Simulation summary

| Compound | Symmetry | Method | net magnetic moment μ [Bohr magnetons per atom] |
|---|---|---|---|
| gadolinium dioxymonocyanamide | P3̄m1 | r2SCAN meta-GGA | 0.00 |
| BaSrCuS₃ | Cmcm | r2SCAN+rVV10 | 0.00 |
| BaSrMg | Pnma | r2SCAN meta-GGA | 0.07 |
| Sr₄N₂F₅ | Immm | r2SCAN meta-GGA | 0.09 |